Computed values

| Formula | Space group | Case | Theory | Remark | Energy of formation [eV] |
|---|---|---|---|---|---|
| YN | F-43m | neutral N vacancy, 32-atom cell, Y-rich | PBE | - | 0.72 |
| Sc2Ga2SiO8 | C2/m | neutral Ga-on-Sc antisite, 39-atom cell, from the pure elements | PBEsol | - | 3.83 |
| trigonal Mg₂CdZn₃O₆ | #156 | neutral Cd-on-Mg antisite defect (site 1 of 2), 36 atoms per supercell, pure elements as reference | LDA | doubtful: it includes the strain energy of another functional's geometry | 2.91 |
| zinc-blende Si₀.₅Sn₀.₅ | - | neutral Sn vacancy defect, 32-atom simulation cell, Sn-rich chemical potentials | PBEsol | doubtful | 3.50 |
| SnSi3 | Pmma | neutral Sn interstitial, 32-atom cell, Si-rich | PET-OMat-S (machine-learned potential) | - | 1.53 |
| ScNbS2Se2 | P3m1 | neutral S interstitial, 24-atom cell, from the pure elements | LDA | doubtful: it includes the strain energy of another functional's geometry | -1.27 |
| tetragonal MnCr₂O₄ | #109 | neutral Cr vacancy defect, 28 atoms per supercell, pure elements as reference | PBEsol | - | 3.16 |
| tetragonal MnCoB₂ | #119 | neutral Mn vacancy defect, 32 atoms per supercell, pure elements as reference | PET-OMat-S (machine-learned potential) | - | 2.33 |
| tetragonal Fe₃Co₂Ni | #123 | neutral Fe-on-Ni antisite defect, 24 atoms per supercell, pure elements as reference | r2SCAN | doubtful: it includes the strain energy of another functional's geometry | -0.26 |
| cubic perovskite BaTiO₃ | - | neutral Ba vacancy defect, 40 atoms per supercell, pure elements as reference | optB88-vdW | doubtful: it includes the strain energy of another functional's geometry | 9.11 |
| In2Al2P3Bi | Pm | neutral Bi-on-In antisite (next to 1 Bi and 3 P), 32-atom cell, from the pure elements | rev-vdW-DF2 | doubtful: it includes the strain energy of another functional's geometry | 1.59 |
| Nb6BiSb | Pm-3 | neutral Nb-on-Bi antisite, 32-atom cell, from the pure elements | r2SCAN | - | 0.25 |
| rhombohedral PtNiTe₂ | #160 | neutral Ni vacancy defect, 28 atoms per supercell, pure elements as reference | PBE+D3(BJ) | - | 0.78 |
| trigonal ordered In₀.₁₂₅Ga₀.₈₇₅Se | #156 | neutral Li at an interstitial site, 48 atoms per supercell, pure elements as reference | LDA | doubtful: it includes the strain energy of another functional's geometry | -0.45 |
| trigonal WMoSTe₃ | #156 | neutral Te vacancy defect (site 3 of 3), 24 atoms per supercell, pure elements as reference | r2SCAN+rVV10 | - | 2.90 |
| monoclinic CdSnO₃ | #12 | neutral O vacancy defect (next to 1 Cd and 2 Sn), 30 atoms per supercell, pure elements as reference | PBE | - | 3.30 |
| tetragonal TiNiSi₂ | #123 | neutral Ti vacancy defect, 32 atoms per supercell, pure elements as reference | LDA | - | 1.76 |
| orthorhombic La₂GaAl₂As | #44 | neutral La-on-Ga antisite defect, 30 atoms per supercell, pure elements as reference | PET-OMAD-S (machine-learned potential) | - | 1.76 |
| monoclinic ordered GeS₀.₄Te₀.₆ | #8 | neutral Te vacancy defect (site 1 of 3), 30 atoms per supercell, pure elements as reference | RPBE | doubtful: it includes the strain energy of another functional's geometry | 1.42 |
| Bi₂Sb₂SeS₃Te₂ | - | neutral Te vacancy defect (next to 2 Bi and 4 Sb) in a sheet, 20 atoms per supercell, pure elements as reference | PBE | doubtful | 1.54 |
| SrCaF4 | P4/mmm | neutral Sr vacancy, 48-atom cell, from the pure elements | PBEsol | - | 13.81 |
| rhombohedral YSc₂In₂N₅ | #166 | neutral In-on-Sc antisite defect, 30 atoms per supercell, pure elements as reference | PBEsol | - | 4.47 |
| monoclinic Na₃Li₃CdBr₈ | #12 | neutral Cd-on-Na antisite defect (site 1 of 2), 30 atoms per supercell, pure elements as reference | PBEsol | - | 3.22 |
| monoclinic GeSi₂N₄ | #11 | neutral N vacancy defect (site 4 of 4), 28 atoms per supercell, pure elements as reference | SevenNet-l3i5 (machine-learned potential) | - | 2.70 |
| WTiMo2S8 | P-6m2 | neutral H interstitial, 36-atom cell, from the pure elements | MACE-MPA-0 (machine-learned potential) | doubtful: it includes the strain energy of another functional's geometry | 0.93 |
| orthorhombic ordered Ge₁.₅Si₁.₅N₄ | #44 | neutral Si-on-Ge antisite defect (4-fold site), 28 atoms per supercell, pure elements as reference | PBEsol | doubtful: it includes the strain energy of another functional's geometry | -1.78 |
| monoclinic Be₂Si₂As₃P | #6 | neutral As vacancy defect (site 2 of 3), 32 atoms per supercell, pure elements as reference | PBE | doubtful: it includes the strain energy of another functional's geometry | 2.19 |
| WC-type NbN | - | neutral N vacancy defect, 36-atom simulation cell, Nb-rich chemical potentials | MACE-MPA-0 (machine-learned potential) | - | 1.16 |
| trigonal WSiC₂ | #156 | neutral W-on-Si antisite defect (site 1 of 2), 32 atoms per supercell, pure elements as reference | vdW-DF-C09 | doubtful: it includes the strain energy of another functional's geometry | 2.34 |
| orthorhombic ordered Ge₀.₀₆₂₅Si₀.₉₃₇₅ | #38 | neutral Si vacancy defect (site 3 of 8), 32-atom simulation cell, Ge-rich chemical potentials | r2SCAN | - | 3.52 |
| trigonal Al₂Cu | #164 | neutral C at an interstitial site, 27-atom simulation cell, Al-rich chemical potentials | r2SCAN | doubtful: it includes the strain energy of another functional's geometry | 1.51 |
| trigonal InScAlN₃ | #156 | neutral N vacancy defect (next to 3 In and 3 Sc), 24 atoms per supercell, pure elements as reference | r2SCAN | - | 3.35 |